Computed values

According to r2SCANh, Ga3FeN4 (space group Pmm2) has an Eg (r2SCANh) of 2.96 eV and an Eg,dir − Eg (r2SCANh) of 0.09 eV. According to r2SCANh, CaCo2O4 (space group P21/m) has an Eg (r2SCANh) of 3.26 eV.